{"formula": "Ba4SnO6", "sg": "R-3c", "case": "put: acceptor, on: cation, density: 19, kelvin: 700, level: hse06-edges", "xc": "py-sc-fermi, on r2SCAN's energies with HSE06's band edges", "log10 valence-band hole density (cm⁻³, T = 700 K)": 13.1, "Fermi level relative to the VBM at 700 K [eV]": 1.00}